Simulation summary

When cubic NbCoIrGa [F-43m] is calculated with r²SCAN, the mean-field estimate of the ordering temperature is 243 K, the paramagnetic Curie temperature θ_p is 243 K, the magnon band width is 76 meV, the spin wave stiffness D is 284 meV Å² and the exchange stiffness coefficient is 3.9 pJ/m.
We ran r²SCAN on orthorhombic FeTaO₄ [Cmm2] and found that its mean-field estimate of the ordering temperature is 460 K and its paramagnetic Curie temperature θ_p is -407 K. When FeTaO4 (P42/mnm) is measured, the Curie-Weiss temperature is -456 K.
We ran r²SCAN on tetragonal Sc₆RuPd [I4/mmm] and found that its mean-field estimate of the ordering temperature is 578 K, its paramagnetic Curie temperature θ_p is 578 K, its spin wave stiffness D is 217 meV Å² and its exchange stiffness coefficient is 1.9 pJ/m.
We ran r²SCAN on monoclinic MnPaP₂N₆ [C2/c] and found that its mean-field estimate of the ordering temperature is 198 K, its magnon band width is 26 meV and its maximum magnon velocity is 10 km/s.
When rhombohedral BiFeO₃ [R-3] is calculated with r2SCAN+U, the mean-field estimate of the ordering temperature is 32 K.
We ran r²SCAN on Ba4Fe3O10 [I4/mmm] and found that its mean-field estimate of the ordering temperature is 609 K, its paramagnetic Curie temperature θ_p is 584 K and its magnon band width is 187 meV.
We ran r²SCAN on V2Te9 [C2/c] and found that its mean-field estimate of the ordering temperature is 380 K and its magnon band width is 115 meV.
When tetragonal EuRh₂As₂ [I4/mmm] is calculated with r2SCAN+U, the mean-field estimate of the ordering temperature is 120 K, the paramagnetic Curie temperature θ_p is 27 K, the magnon band width is 10 meV and the maximum magnon velocity is 3.3 km/s.
When tetragonal Ti₂AuAl [P4/mmm] is calculated with r²SCAN, the mean-field estimate of the ordering temperature is 267 K and the paramagnetic Curie temperature θ_p is 243 K.
We ran r²SCAN on monoclinic CaW₂O₆ [C2/m] and found that its mean-field estimate of the ordering temperature is 196 K and its paramagnetic Curie temperature θ_p is 195 K.
We ran r²SCAN on tetragonal Sr₃Fe₂TiO₉ [P4/mmm] and found that its mean-field estimate of the ordering temperature is 762 K and its paramagnetic Curie temperature θ_p is 762 K.
When rhombohedral Zr₂Co₃Zn [R-3m] is calculated with r²SCAN, the mean-field estimate of the ordering temperature is 939 K and the paramagnetic Curie temperature θ_p is 936 K.
We ran r²SCAN on Ni2PaRuO8 [Cmmm] and found that its mean-field estimate of the ordering temperature is 260 K.
We ran r²SCAN on trigonal ZrCl [P-3m1] and found that its mean-field estimate of the ordering temperature is 18 K and its paramagnetic Curie temperature θ_p is 18 K.
When hexagonal CrIr₃ [P6₃/mmc] is calculated with r²SCAN, the mean-field estimate of the ordering temperature is 352 K, the paramagnetic Curie temperature θ_p is 352 K and the magnon band width is 155 meV.
When triclinic K₂HgMnCl₆ [P-1] is calculated with r2SCAN+U+rVV10, the mean-field estimate of the ordering temperature is 34 K, the magnon band width is 6.1 meV and the maximum magnon velocity is 4.6 km/s.